Calculated properties

rev-vdW-DF2 run on A15 Mo3Ge (remark: doubtful) finished: density of states within about 0.2 eV of the Fermi level = 0.461 states/eV per atom